Computed values

* YAlO3 (space group Pnma), O vacancy, site 4c at 0.48 0.25 0.58: HSE06 (remark: further charges may be stable) emission width at 300 K (electron capture at charge +2) 0.73 eV
* CaZr(SO4)3 (space group R3c), Al on Zr's site: r2SCAN with HSE06 band edges emission width at 300 K (electron capture at charge 0) 0.88 eV
* anorthite (CaAl₂Si₂O₈) (space group P1̄), Si-site B, site 2i at 0.4 0.76 0.45: r2SCAN with HSE06 band edges (remark: further charges may be stable) emission width at 300 K (electron capture at charge 0) 0.94 eV
* Bi2CuSbO6 (space group P21/c), N on O's site, site 4e at 0.36 0.05 0.23: r2SCAN with HSE06 band edges (remark: further charges may be stable) emission width at 300 K (electron capture at charge 0) 0.44 eV
* diamond cubic Si, Pt substitutional: r2SCAN with HSE06 band edges emission width at 300 K (electron capture at charge +1) 0.23 eV
* Li₃NbO₄ (space group I4̄3m), O-site Cl, site 24g at 0.12 0.12 0.64: HSE06 emission width at 300 K (hole capture at charge 0) 0.74 eV
* AgMgAsO₄ (space group I4̄), Mg-site Li: r2SCAN with HSE06 band edges (remark: further charges may be stable) emission width at 300 K (electron capture at charge 0) 0.62 eV
* ZnTaO3F (space group P-1), Eu on Zn's site: r2SCAN with HSE06 band edges emission width at 300 K (hole capture at charge 0) 0.58 eV
* scheelite-type BaWO₄, O-site N: r2SCAN with HSE06 band edges emission width at 300 K (electron capture at charge 0) 0.63 eV
* H-LaBO₃, B-site Si: r2SCAN with HSE06 band edges emission width at 300 K (hole capture at charge -1) 0.78 eV
* Bi₂(SeO₃)₃ (space group P2₁/c), Li interstitial: r2SCAN with HSE06 band edges (remark: further charges may be stable) emission width at 300 K (hole capture at charge 0) 0.82 eV
* Cu₂ZnSiTe₂S₂ (space group C2), Zn-site vanadium: r2SCAN with HSE06 band edges emission width at 300 K (electron capture at charge +1) 0.31 eV